Calculated properties

gallium mononitride, Mn_Ga–Zn_Ga, charge -1, spin 2, about Cs symmetry, nucleus: Ga with 4 N at 1.93 to 1.95 Å, 3.21 Å from the atom with the most spin, mean of 2 alike by hybrid DFT (HSE06) (remark: the isotropic part lacks core polarization) => principal ⁶⁹Ga hyperfine value (smallest in size) 12.7 MHz, principal ⁶⁹Ga hyperfine value (middle in size) 13.6 MHz, principal ⁶⁹Ga hyperfine value (largest in size) 15.6 MHz